DFT results

* Zr3SiO8 [I-42m]: diffusion Monte Carlo on cohesion (with LDA's fixed nodes) cohesive energy by diffusion Monte Carlo 7.32 eV per atom
* CsSrPO4 [P21/m]: diffusion Monte Carlo on cohesion (with LDA's fixed nodes) cohesive energy by diffusion Monte Carlo 5.26 eV per atom
* stibioclaudetite (SbAsO3) [P21/c]: diffusion Monte Carlo on cohesion (with LDA's fixed nodes) cohesive energy by diffusion Monte Carlo 4.08 eV per atom
* wurtzite-derived Mg2PN3: diffusion Monte Carlo on cohesion (with LDA's fixed nodes) cohesive energy by diffusion Monte Carlo 4.59 eV per atom
* Al2SbP [I-42d]: diffusion Monte Carlo on cohesion (with LDA's fixed nodes) cohesive energy by diffusion Monte Carlo 3.74 eV per atom
* PbSb2O6-type CaSb2O6 [P-31m]: diffusion Monte Carlo on cohesion (with LDA's fixed nodes) cohesive energy by diffusion Monte Carlo 4.85 eV per atom
* Mg4TeS3 [Pm-3m]: diffusion Monte Carlo on cohesion (with LDA's fixed nodes) cohesive energy by diffusion Monte Carlo 3.59 eV per atom
* Y2O2Te [I4/mmm]: diffusion Monte Carlo on cohesion (with LDA's fixed nodes) cohesive energy by diffusion Monte Carlo 6.62 eV per atom